Compound	Space group	measured	Theory	Result
FeRuSi2	P21	-	DFT-r2SCAN	density 7.21 g/cm³; energy above competing phases 28 meV/atom; cohesive energy 5.53 eV/atom
Ir2 P10 Pt3	Pc, No. 7	-	DFT-r2SCAN	density 9.12 g/cm³; energy above competing phases 9 meV/atom; cohesive energy 5.14 eV/atom
Cu1 Hf1 S3 Tl1	Pnma, No. 62	-	DFT-r2SCAN	density 6.74 g/cm³; energy above competing phases 10 meV/atom; cohesive energy 4.70 eV/atom
Zr4N3	I4/mmm	-	DFT-r2SCAN	density 6.97 g/cm³; energy above competing phases 30 meV/atom; cohesive energy 6.98 eV/atom; states at Fermi level 0.48 per eV per atom
Ag1 Hg1 In1 S3 Se1 Zn1	P222_1, No. 17	-	DFT-r2SCAN	density 5.67 g/cm³; energy above competing phases 35 meV/atom; cohesive energy 2.89 eV/atom
C9 Mo5 Sc4	C2/m, No. 12	-	DFT-r2SCAN	density 6.42 g/cm³; energy above competing phases 42 meV/atom; cohesive energy 6.65 eV/atom; states at Fermi level 0.39 per eV per atom
O12 Pb1 V4	Pbcn, No. 60	-	DFT-r2SCAN	density 3.71 g/cm³; energy above competing phases 97 meV/atom; cohesive energy 5.41 eV/atom
Mg2 S1 Te1	Pna2_1, No. 33	-	r2SCAN+rVV10	density 3.15 g/cm³; energy above competing phases 45 meV/atom; cohesive energy 3.62 eV/atom
dry ice (CO2)	-	density 1530 kg/m³ (solid, 194 K)	r2SCAN+rVV10	density 1.81 g/cm³; energy above competing phases -217 meV/atom; cohesive energy 5.85 eV/atom
Hf1 Mg1 O6 Te1	P4_2nm, No. 102	-	DFT-r2SCAN	density 6.79 g/cm³; energy above competing phases -12 meV/atom; cohesive energy 5.51 eV/atom
As2 Pb1 Te4	P2_1/m, No. 11	-	r2SCAN+rVV10	density 6.55 g/cm³; energy above competing phases 35 meV/atom; cohesive energy 2.86 eV/atom
B8 Ca1 Li1 N3 O3 Sc8	P3m1, No. 156	-	DFT-PBEsol	density 3.83 g/cm³; energy above competing phases 59 meV/atom; states at Fermi level 0.14 per eV per atom